Simulation summary

r2SCAN+rVV10 run on monoclinic CuS6Ta2 [C2/m] finished: intraband plasma frequency = 1.47 eV, √⟨v_F²⟩ = 2.05 ×10⁵ m/s, ρλ = 53.4 ×10⁻¹⁶ Ω m², lowest Drude plasma frequency = 0.71 eV, plasma frequency along the direction where it is highest = 2.20 eV, ρ × λ (best axis) = 28.5 ×10⁻¹⁶ Ω m²
r2SCAN run on hexagonal CaGeMg [P-62m] finished: theoretical band-gap energy = 0.09 eV